Sc₂BaSi₃O₁₀ (P2₁/m), (001) slab, terminated by 2 O (out of BaO₂), with Ba (out of BaO₂) and Si₂O₂ beneath, from the bulk band edges
functional: HSE06 hybrid DFT
ionization potential (IP): 7.63 eV

LaPd6Bi (P4/mmm), (112) surface, ending in LaPd6Bi over LaPd6Bi
functional: r2SCAN meta-GGA
azimuthally averaged tensile surface stress: 2.1 N/m